With r2SCAN+rVV10, we obtain for the band of the O-H stretch of weakly hydrogen-bonded OH bonded to Si (the higher in wavenumber of 2 such; 2 modes per cell) at the reacting site after the step O-SiMe3* + AlCl3 → O-AlCl2* + SiMe3Cl (earlier: SiMe3(NMe2) binds at O-H and loses NMe2 as HNMe2) on α-cristobalite SiO2(101) with 4.9 single silanols per nm² (1.6 nm² cell) (remark: such values missed their lab check in r2SCAN+rVV10; the product may have lower forms) an ω_harm (intensity-weighted mean) of 3749 1/cm and a harmonic vibrational frequency upon H-to-D isotopic substitution of 2731 1/cm.